Computed values

## K3CuNi2F9 [C2/m]
r2SCAN+U shifted to the HSE06 gap results
n(589 nm) at 35° from the a axis: 1.48
refractive index nb at 589 nm: 1.52
RI at 589 nm (37° from the c axis): 1.52

## SrY3V4O16 [P-4m2]
r2SCAN meta-GGA results
formation energy per atom: -3.08 eV atom⁻¹

## ScZr2Al3 [Imma]
r2SCAN meta-GGA results
formation energy per atom: -0.47 eV atom⁻¹

## cubic Ba3Pu4O12 [No. 204]
r2SCAN meta-GGA results
shortest Pu–O bond length: 2.18 Å
shortest Ba–O bond length: 2.85 Å